Computed values

- RuRh5Pd2 [I4/mmm, #139], neutral Ru vacancy, periodic cell with 32 atoms: PBEsol density of states N(E) averaged over approximately E_F ± 0.4 eV 1.330 states/eV per atom
- TiNb3 [Fm-3m, #225], Sc incorporated on the Ti sublattice, on 1 of 8 sublattice sites: PBEsol density of states N(E) averaged over approximately E_F ± 0.4 eV 1.598 states/eV per atom